DFT (r2SCAN) gives Ba<sub>2</sub>HgO<sub>2</sub>Br<sub>2</sub> (space group C2/m) (remark: doubtful) a hole mass (harmonic mean over directions) of 3.008 m_e.
r2SCAN-L gives K<sub>2</sub>HfTeO<sub>6</sub> (space group Fm-3m) (remark: doubtful) a hole mass (harmonic mean over directions) of 1.486 m_e.
DFT (r2SCAN) gives GaAl2N2P (space group P21) (remark: doubtful) a hole mass (harmonic mean over directions) of 0.561 m_e.
mBJ gives KClF<sub>2</sub> (space group P6<sub>3</sub>/mmc) (remark: doubtful) a hole mass (harmonic mean over directions) of 6.438 m_e.
DFT (LDA) gives MgZn<sub>3</sub>Si<sub>4</sub>As<sub>8</sub> (space group P1) a hole mass (harmonic mean over directions) of 0.186 m_e.
DFT-PBEsol gives RaP<sub>2</sub>O<sub>6</sub> (space group P-31m) (remark: doubtful) a hole mass (harmonic mean over directions) of 2.443 m_e.
TASK gives Cs<sub>2</sub>InGaH<sub>4</sub> (space group Amm2) a hole mass (harmonic mean over directions) of 0.259 m_e.
DFT (r2SCAN) gives Zn<sub>5</sub>HgS<sub>2</sub>Te<sub>4</sub> (space group P3m1) (remark: doubtful: the gap is so narrow that the bands may be inverted) a hole mass (harmonic mean over directions) of 0.214 m_e.
WC gives Rb<sub>2</sub>NaAuO (space group P4/mmm) (remark: doubtful) a hole mass (harmonic mean over directions) of 1.438 m_e.
DFT-PBEsol predicts that BaSrZr<sub>2</sub>O<sub>6</sub> (space group R3) (remark: doubtful) has a hole mass (harmonic mean over directions) of 3.016 m_e.
DFT-PBEsol gives Y<sub>3</sub>CuPbS<sub>7</sub> (space group P6<sub>3</sub>) a hole mass (harmonic mean over directions) of 0.769 m_e, a shear modulus (Hill average) of 27.75 GPa, a Young's modulus (Hill average) of 72.39 GPa, an elastic constant C11 of 117.2 GPa and an elastic constant C12 of 45.70 GPa.
DFT (r2SCAN) predicts that InGa2Al3P6 (space group Pmm2) has a hole mass (harmonic mean over directions) of 0.383 m_e.